First-principles data

Compound  System  Functional  Remark  r<sub>min</sub>(Mo-Mo) within the cluster [Å]  Shortest distance to a surface O atom [Å]  Σq_Bader over the cluster atoms [e]  μ<sub>spin</sub>(cluster), Hirshfeld [μB]  E<sub>adh</sub>, frozen free-cluster reference (positive = bound) [eV]
Mo cluster (n = 3) deposited on α-cristobalite SiO<sub>2</sub>(101) with 4.9 Q³ (single) silanols per nm²  energetically preferred flat adsorption geometry  r²SCAN+rVV10  the flat form isn't level  2.14  2.17  0.92  0.0  1.74
adsorbed molybdenum cluster of 2 atoms on clean monoclinic HfO<sub>2</sub>(-111)  energetically preferred flat adsorption geometry  r²SCAN+rVV10  -  2.01  2.14  0.37  0.0  2.76